Simulation summary

We ran PBE on HfRuN2 in P3m1 (on the lattice of HfNbN2) and found that its average Fermi velocity is 2.284 10⁵ m/s.
We ran PBE on TiFe in Pm-3m (+3.6% biaxial strain in the (001) plane) and found that its average Fermi velocity is 3.825 10⁵ m/s, its ΔE vs. the undeformed cell is 43.15 meV per atom and its average in-plane stress (σ<sub>xx</sub> + σ<sub>yy</sub>)/2 (tensile > 0) is 13.82 GPa.
We ran LDA on AuAlOSe in Pmm2 and found that its average Fermi velocity is 5.568 10⁵ m/s.
When SiSn in P-3m1 is calculated with r2SCAN (remark: doubtful), the average Fermi velocity is 4.285 10⁵ m/s.
We ran LDA on Janus MoSSe in P3m1 (constrained to the GeSSe lattice) and found that its average Fermi velocity is 2.205 10⁵ m/s.
When AuCu3-type ScIn3 in Pm-3m (-2.4% uniaxial strain along [111]) is calculated with PBEsol (remark: doubtful), the average Fermi velocity is 5.692 10⁵ m/s.
We ran LAK on δ-TaN in Fm-3m (remark: doubtful) and found that its average Fermi velocity is 9.750 10⁵ m/s.
We ran PBE on hcp Co (+1% (0001) biaxial strain) (remark: doubtful) and found that its average Fermi velocity is 3.460 10⁵ m/s.